Computed values

Co7PtB (F-43m) | r2SCAN meta-GGA | volume 10.8 Å3/atom
TlFeO2 (R32) | r2SCAN+U | volume 16.1 Å3/atom
SrCuS2O6 (P-1) | r2SCAN meta-GGA | volume 13.9 Å3/atom
TaMoC (C2/m) | r2SCAN meta-GGA | volume 13.2 Å3/atom